1. trigonal WMo2V8Hf [P3m1], at a pressure of 10 GPa: r2SCAN meta-GGA density of states within about 0.4 eV of the Fermi energy 0.674 states/eV per atom
2. rhombohedral K2TeI6 [R-3]: HSE06+D3 bulk modulus B 9 GPa
3. monoclinic Si3C4 [C2/m], +1.5% [100]/[010] shear strain: HSE06 hybrid DFT electron effective mass m* 0.38 mₑ
4. Ti4AlC2N3 [R3m]: r2SCAN meta-GGA E_form -1.48 eV atom⁻¹